Ti5CuSb3 (P63/mcm): calculated and measured properties

Lattice constant c: calculated: r2SCAN 5.477 Å | measured: 5.515 Å (Hf5Sn3Cu type)
Lattice constant a: calculated: r2SCAN 8.145 Å | measured: 8.02 Å (Hf5Sn3Cu type)